Calculated properties

According to HSE06-D3(BJ)//r2SCAN+rVV10, the ligand transfer O* + BF3 → O-BF2* + F*, which hands F to a top Si atom (originally bonded to 4 O) on amorphous SiO2 with 1.4 free OH per nm² (1.45 nm² cell) (remark: not checked against measurements; one patch of a glass that a learned potential made; the site is in a strained three-membered ring; the surface is metastable, as it has a lower form) has an activation barrier (from the adsorbed state) of 0.31 eV, a transition-state energy (relative to the separated reactants) of -0.15 eV, a reverse barrier of 1.74 eV and an overall barrier (largest rise from any state to a later one) of 0.31 eV.
According to r2SCAN ΔSCF on r2SCAN+rVV10 geometries, a C atom (bonded to 3 H and Al; one of 3 alike) of intact adsorbed AlMe3 on β-Si3N4(0001) termination carrying 6.0 OH + 6.0 NH per nm² (surface concentration Γ = 0.67 nm⁻²) (remark: not checked against measurements; the surface is metastable, as it has a lower form) has a core-level C 1s binding-energy shift (relative to C bonded to 3 H and Al in gaseous AlMe3) of -0.98 eV, an initial-state part of the C 1s shift (relative to C bonded to 3 H and Al in gaseous AlMe3) of 0.03 eV and a final-state (screening) part of the C 1s shift (relative to C bonded to 3 H and Al in gaseous AlMe3) of -1.01 eV.
At the DFT (r2SCAN) level, an In atom (bonded to 6 O; 3.83 Å from the defect) at an O vacancy with one H 4.0 Å away (charge -1; as H on metal; the missing O was bonded to 2 In and 1 Ga; the metals nearest to the vacant site are Zn at 1.7 Å, In at 2.0 Å, In at 2.5 Å, Zn at 3.0 Å and Ga at 3.5 Å) in amorphous InGaZnO4 (cooled at 270 K/ps) (remark: not checked against measurements; a learned potential made the glass; it may ionize in a larger cell; metals trap two of the electrons, and in HSE06 such forms are almost never as stable as charge +1; without the cell's charged background, about 0.2 eV higher per unit of positive charge; with the core hole its sign may differ) shows an initial-state In 1s binding-energy shift (relative to its element's mean in the defect-free film) of -0.19 eV and an initial-state In 1s binding-energy shift (relative to the same atom without the defect) of -0.11 eV.
According to HSE06-D3(BJ)//r2SCAN+rVV10, the reaction SiH4(g) → SiH3* + H* (dissociative adsorption; SiH3 goes to the Sb atom and H to the In atom) at two bonded surface atoms (bare In and bare Sb) on unpassivated clean InSb(110) surface (lateral cell area of 1.80 nm²) (remark: r2SCAN+rVV10 missed its lab check on barriers) has an activation barrier (from the adsorbed state) of 1.31 eV, a transition-state energy (relative to the separated reactants) of 0.90 eV, a reverse barrier of 0.33 eV and an overall barrier (largest rise from any state to a later one) of 1.31 eV.
According to harmonic transition-state theory on optB88-vdW//rev-vdW-DF2, the reaction Ru(dmpd)2* → Ru(dmpd)* + dmpd* on Ru(0001) precovered with 3.8 NH per nm² (1.59 nm² cell, dmpd: 2,4-dimethylpentadienyl) (remark: the same calculation in rev-vdW-DF2 missed its lab check on clean surfaces' barriers; the path may rise further; any barrier to entering the layer is left out; only an estimate, as no saddle converged; may be too fast, as any rise to the separated fragments isn't counted) has a log10 of the reaction probability per collision from the gas (300 °C, if the layer doesn't block it) of -2.0.
At the hybrid DFT (HSE06) level, Al on Si's site in ZrSiO4 (I41/amd) (charge +1, spin 1, about C2 symmetry) (remark: a lower, rearranged state exists) shows a net spin on all the Al atoms of -0.01 electrons, a net spin on all the O atoms of 2.05 electrons, a net spin on all the Si atoms of -0.01 electrons and a net spin on all the Zr atoms of -0.04 electrons.
At the r2SCAN + harmonic transition-state theory level, a Si dangling bond (backed by two Si and one Ge, a centre of the Pb family) near the interface of SiO2 on Si0.5Ge0.5(001) strained to Si (0.9 Å into the Si0.5Ge0.5 from interface 1, total charge 0, reaction: Si• + NH3 → Si-NH2 + H) (remark: one path at one site in one model; the bonds that change differ from those named; the released atom ends up bonded, not free; may include a change elsewhere in the stack; the products have a lower arrangement; only H's modes are counted; no tunnelling; not checked against measurements) shows a kinetic isotope effect on the reverse rate, hydrogen over deuterium (at 125 °C) of 2.4 and a kinetic isotope effect on the reverse rate, hydrogen over deuterium (at 400 °C) of 1.8.
According to LC-ωPBE-D3(BJ)/SMD//B3LYP-D4, the conversion of S(O)2(OH)(OOH) and SiF(OH)2(CH2SiH3) to H2SO4 and SiF(OH)2(OCH2SiH3) in an aqueous medium (un-ionized molecules at 1 M in pure water, without explicit solvation) (remark: checked against only a few measurements) has a Gibbs energy of reaction at 25 °C of -321.9 kJ/mol.
According to LAK on r2SCAN geometries, an O atom (bonded to 2 In and 1 Ga; to 3 In and 1 Ga without the defect; 2.84 Å from the defect) at an O vacancy with one H 3.7 Å away (charge -1; as H on metal; the missing O was bonded to 2 In and 1 Ga; the metals nearest to the vacant site are In at 2.0 Å, In at 2.0 Å, In at 3.4 Å, In at 3.4 Å and In at 3.5 Å) in amorphous oxide of In and Ga in the atomic ratio 3:1 (remark: such values missed their lab check; a learned potential made the glass; metals trap two of the electrons, and in HSE06 such forms are almost never as stable as charge +1) has a quadrupole coupling C_Q of ¹⁷O of 4.31 MHz.
According to DFT (r2SCAN), the 16 O atoms (those within 4 Å of the defect) at an O vacancy holding two H (charge 0; as two H on metals; the missing O was bonded to 1 In and 2 Ga; nearest metals Ga at 2.0 Å, Ga at 2.2 Å, In at 2.7 Å, In at 3.4 Å and In at 3.6 Å) in amorphous In-Ga-Zn oxide (In:Ga:Zn = 3:1:1) (remark: not checked against measurements; a learned potential made the glass) has a mean initial-state O 1s binding-energy shift (relative to the same atoms without the defect) of 0.20 eV.
According to DFT (r2SCAN), a free-standing 0.78 nm thick (10-11) film of TaSi2 (P6222) (20 atomic layers, both faces Si-terminated and cut 0.67 Å above the next Si layer, 300 K, current along [1-210], by projection on atomic spheres) has a share of the ballistic conductance (layer 7 from the top, Ta) of 10.9 %, a share of the ballistic conductance (layer 8 from the top, Si) of 1.8 %, a share of the ballistic conductance (layer 9 from the top, Si) of 1.0 %, a share of the ballistic conductance (layer 10 from the top, Si) of 1.6 %, a share of the ballistic conductance (layer 11 from the top, Si) of 1.1 % and a share of the ballistic conductance (layer 12 from the top, Si) of 1.0 %.
According to r2SCAN ΔSCF, an O atom (neighbours Ga at 1.87 Å (which has 4 O), Ga at 1.88 Å (4 O), In at 2.16 Å (5 O); 2.72 Å from the defect) at an O vacancy (charge +2; the missing O was bonded to 2 In and 1 Ga; nearest metals In at 2.2 Å, Ga at 2.8 Å, In at 3.0 Å, Zn at 3.2 Å and Ga at 3.3 Å) in amorphous multicomponent oxide with In, Ga and Zn cations in a mole ratio of 1:3:2 (remark: not checked against measurements; a learned potential made the glass; without the cell's charged background, about 0.2 eV higher per unit of positive charge) has a core-level O 1s binding-energy shift (relative to its element's mean in the defect-free film) of 0.72 eV.
According to hybrid DFT (HSE06), an O-vacancy defect close to the Al2O3-on-InAs(001) interface (InAs termination: In) (in InAs, 0.2 Å from Al2O3/InAs interface 2, lower cation-terminated InAs(001) face, site coordinated by 1 Al and 2 In) (remark: one site in one model; shallow levels aren't counted; includes a wider rearrangement of the stack) has a stable charge across the gap of InAs of 2 e.
According to DD-PBE0 on HSE06 geometries, Te substituting for O in monoclinic HfO2 (charge +1, spin 1/2, on the O site with 3 Hf at a mean 2.08 Å, about C1 symmetry, nucleus: Te with 2 O at 2.43 to 2.63 Å and 4 Hf at 2.58 to 2.93 Å, part of the defect and with the most spin) (remark: this charge is never the stable one) has a net spin on the atom (in its Voronoi cell) of 0.464 electrons.
According to r2SCAN + T-matrix and Boltzmann transport, Y substituting for Si in 3C-SiC (F-43m) (1 × 10^20 defects per cm^3, each with charge +1 and 2 unpaired electrons, no phonon scattering by free carriers) (remark: this method missed its lab check on dopants that give free carriers; leaves out scattering by the defect's spin or reorientation) has a mean phonon-defect scattering rate from the mass change alone (2 THz) of 0.37 ns⁻¹, a mean phonon-defect scattering rate from the mass change alone (3 THz) of 2.5 ns⁻¹, a mean phonon-defect scattering rate from the mass change alone (4 THz) of 14 ns⁻¹, a mean phonon-defect scattering rate from the mass change alone (6 THz) of 270 ns⁻¹, a mean phonon-defect scattering rate from the mass change alone (8 THz) of 100 ns⁻¹ and a mean phonon-defect scattering rate from the mass change alone (12 THz) of 54 ns⁻¹.
At the level of a mean-field microkinetic model on r2SCAN+rVV10//rev-vdW-DF2 (worse than guessing on published processes), thermal ALD of MoSi2 on Si-terminated hexagonal MoSi2(10-11) from Mo(N(CH3)2)4, then SiCl4, then H2 (doses: 10 Pa for 2 s then 100 Pa for 10 s then 100 Pa for 10 s, with 5 s purges) (remark: this model missed its lab check; growth from the precursor alone may be false; the model has no sink for the precursor's carbon, so any that stays limits growth; saturation is unsure, as dense layers rebuild the surface; unlimited, CVD-like growth from an endless supply of gas, off the film's composition, with solid Mo2C favoured) shows a net Mo growth per cycle (200 °C) of 2000 atoms/nm² and a net Si growth per cycle (200 °C) of 0.00 atoms/nm².
At the r2SCAN+rVV10 level, the etch step HF(g) → F (on 1 Zr) + H (on 1 O) (HF splitting its H-F bond, starting over Zr and O) on fluorinated monoclinic ZrO2(001), with 7.5 bridging F per nm² (1.07 nm² cell) shows a zero-point correction to the reaction energy (from the separated reactants to the product) of 0.10 eV.
According to RPBE ΔSCF on r2SCAN+rVV10 geometries, a C atom (in C11H10Co2O5; bonded to H, C and 2 Co) of the adsorbed product of the step CCTBA → CO* + C11H10Co2O5* (CCTBA dissociates at its Co-C bond) on clean Cu(111) surface (surface concentration Γ = 1.14 nm⁻²) (remark: not checked against measurements; the product may have lower forms) has a core-level C 1s binding-energy shift (relative to C bonded to H, C and 2 Co in gaseous CCTBA, after adding the adsorbate-free surface's work function) of -1.67 eV.
According to DFT (r2SCAN), an O atom (bonded to 1 In and 2 Ga; to 2 In and 2 Ga without the defect; 2.50 Å from the defect) at an O vacancy (charge +2; the missing O was bonded to 3 In; nearest metals In at 2.0 Å, In at 2.3 Å, In at 2.4 Å, Ga at 3.1 Å and Ga at 3.4 Å) in amorphous multicomponent oxide with In, Ga and Zn cations in a mole ratio of 3:2:1 (remark: such values missed their lab check; a learned potential made the glass) has a quadrupole coupling C_Q of ¹⁷O of 4.52 MHz and a field-gradient asymmetry η of 0.41.
At the PBEsol on HSE06 geometries level, an O vacancy (charge +2; 3.1 Å into the β-Ga2O3 from the interface; nearest its centre are O at 2.1 Å, Ga at 2.2 Å and Ga at 2.2 Å) in a stack of amorphous-Al2O3/β-Ga2O3(-201) stack (remark: atoms' shifts narrowly missed their lab check; one small model of the interface; the glass has partly ordered) shows an initial-state Ga 2p binding-energy shift caused by the defect (one atom 3.3 Å from the defect's centre) of 0.56 eV, an initial-state Ga 2p binding-energy shift caused by the defect (one atom 3.4 Å from the defect's centre, the lower in value of 2 sorts there) of 0.53 eV and an initial-state Ga 2p binding-energy shift caused by the defect (one atom 3.4 Å from the defect's centre, the higher in value of 2 sorts there) of 0.62 eV.
At the DFT-PBEsol level, a single Ni adatom at a type-A step edge (square microfacet) of Al(111) (remark: the same calculation in r2SCAN+rVV10 missed its lab check on barriers; the adatom is metastable, as it's lower once it enters or rearranges the surface; it may sink or react before it hops) shows a hopping barrier on the upper terrace of 0.125 eV, a hopping barrier along the step's foot of 0.821 eV, a barrier for descending the step by a hop, from its upper edge of 0.158 eV, a Ehrlich-Schwoebel barrier by a hop (descent saddle less terrace saddle) of 0.033 eV, a barrier for descending the step by exchange, from its upper edge of 0.158 eV and a Ehrlich-Schwoebel barrier by exchange (descent saddle less terrace saddle) of 0.033 eV.
At the HSE06 on r2SCAN geometries level, an O atom (bonded to 2 Ga and 2 Zn; 3.83 Å from the defect) at interstitial H (charge -1; as a hydroxyl; nearest metals Zn at 2.2 Å, Ga at 2.5 Å, Zn at 2.5 Å, Zn at 2.7 Å and Ga at 3.0 Å) in amorphous oxide of Ga and Zn in the atomic ratio 1:1 (remark: such values missed their lab check; a learned potential made the glass; metals trap two of the electrons; the sign means little, as η is near 1) shows a quadrupole coupling C_Q of ¹⁷O of -3.42 MHz.
According to DFT (r2SCAN), an O atom (bonded to 3 Ga; 3.09 Å from the defect) at an O vacancy (charge 0; the missing O was bonded to 1 In, 1 Ga and 1 Zn; nearest metals Ga at 1.5 Å, In at 1.6 Å, Zn at 2.2 Å, Ga at 3.3 Å and Ga at 3.6 Å) in amorphous multicomponent oxide with In, Ga and Zn cations in a mole ratio of 1:4:1 (remark: such values missed their lab check; a learned potential made the glass) has a quadrupole coupling C_Q of ¹⁷O of 5.46 MHz and a field-gradient asymmetry η of 0.25.
According to ωB97X-D3(BJ), the first-order saddle point along the gas-phase oxidative-addition pathway from RhH(PF3)3 + H2 to RhH3(PF3)3 (step 2 of 2 on the singlet surface) has a H-H distance (bond that the reaction breaks) of 1.21 Å, a H-H Mayer bond order (bond that the reaction breaks) of 0.29, a Rh-H distance (shorter bond that the reaction forms) of 1.61 Å, a Rh-H Mayer bond order (shorter bond that the reaction forms) of 0.66, a Rh-H distance (longer bond that the reaction forms) of 1.62 Å and a Rh-H Mayer bond order (longer bond that the reaction forms) of 0.66.
At the RPBE on rescaled r2SCAN geometries level, interstitial P in TiSi2 (Fddd) (P takes a site of Si and pushes that atom out, under 1 bar of P2, if no compound forms) (remark: not checked against measurements; the lowest interstitial has a host atom off its site, which may take a high barrier to reach; in the undisturbed crystal it would dissolve less, bind to vacancies more strongly and perhaps move faster) shows a log10 of the solubility in P atoms per host atom (100 °C) of -23.6, a log10 of the solubility in P atoms per host atom (400 °C) of -14.8 and a log10 of the solubility in P atoms per host atom (800 °C) of -10.7.
At the r2SCAN+rVV10 level, wurtzite-type AlN with calcium substituted on 8.33% and zirconium on 8.33% of the cation sites ((0001) thin film, in-plane biaxial strain +1%, one Al40Ca4Zr4N48 quasirandom supercell, homogeneous ferroelectric switching along the path through the planar h-BN-like configuration) (remark: this method missed its lab check; real films switch at far lower fields) shows an intrinsic coercive field from the path's steepest slope (forward) of 27.3 MV/cm and an intrinsic coercive field from the path's steepest slope (backward) of 26.2 MV/cm.
At the r2SCAN-D4//ωB97X-D3(BJ) level, the reactant complex of the gas-phase protolysis Ta(CH3)3Cl2 + HI → Ta(CH3)3ClI + HCl (singlet) (remark: not checked against measurements) shows an enthalpy at 298 K relative to the separated reactants of -6.4 kJ/mol.
At the r2SCAN ΔSCF on r2SCAN+rVV10 geometries level, an F atom (in C5HF6O2; bonded to C, and to Y of the surface) of reacted hexafluoroacetylacetone (enol) (split into C5HF6O2 (on Y) and H (on O)) on clean (111) facet of bixbyite-structured Y2O3 (surface concentration Γ = 0.52 nm⁻²) (remark: not checked against measurements; other products may be lower) shows a core-level F 1s binding-energy shift (relative to F bonded to C in gaseous Hhfac, a mean over 3 such atoms) of -0.81 eV, an initial-state part of the F 1s shift (relative to F bonded to C in gaseous Hhfac, a mean over 3 such atoms) of 0.56 eV and a final-state (screening) part of the F 1s shift (relative to F bonded to C in gaseous Hhfac, a mean over 3 such atoms) of -1.37 eV.
At the r2SCAN with HSE06 band edges level, interstitial Pd in ordered Hf0.5Zr0.5O2 (P-1) (atomically ordered alloy) (remark: a lower state may be missing; less sure for a partly filled d or f shell; a charge may not be stable; the host's gap may be too narrow) shows a transition level above valence band (+2/+1) of 2.99 eV, a transition level below conduction band (+2/+1) of 2.39 eV, a transition level above valence band (+1/0) of 3.01 eV and a transition level below conduction band (+1/0) of 2.37 eV.
At the RPBE on rescaled PBEsol geometries level, a free-standing 1.8 nm thick (111) film of Ni (Fm-3m) (9-atomic-layer film with current flowing along [10-1] at 300 K) (remark: not checked against measurements) shows a ballistic conductance per width (Fermi level shifted by -0.2 eV) of 35.8 G₀/nm, a ballistic conductance per width (Fermi level shifted by -0.1 eV) of 36.6 G₀/nm, a ballistic conductance per width (Fermi level shifted by +0.1 eV) of 37.7 G₀/nm and a ballistic conductance per width (Fermi level shifted by +0.2 eV) of 34.2 G₀/nm.
According to ωB97M-V/SMD//B3LYP-D4 with 12 explicit outer waters and a learned potential's vibrations, the aqueous conversion of [La(H3SiO4)2(H2O)6]⁺ (dodecahedral, singlet, ligand bound by 2 O, protonated at O ×6) to [La(H3SiO4)2(H2O)7]⁺ (tricapped trigonal prismatic, singlet, ligand bound by 2 O, protonated at O ×6) (balanced by liquid water; ligand, in any protonation state: silicate) (remark: not checked against measurements; unsure by about 10 kJ/mol) has a standard Gibbs energy change at 25 °C of 8.0 kJ/mol.
According to binary-encounter-Bethe (BEB) theory on G0W0 levels//ωB97X-D3(BJ), gaseous GaMe2(dmae) (name: (2-dimethylaminoethoxo)dimethylgallium) (remark: not checked against measurements) has an electron-impact ionization rate coefficient (Maxwellian electrons, kT = 2 eV) of 6.2e-16 m³/s, an electron-impact ionization rate coefficient (Maxwellian electrons, kT = 3 eV) of 4.9e-15 m³/s, an electron-impact ionization rate coefficient (Maxwellian electrons, kT = 5 eV) of 3.2e-14 m³/s and an electron-impact ionization rate coefficient (Maxwellian electrons, kT = 10 eV) of 1.7e-13 m³/s.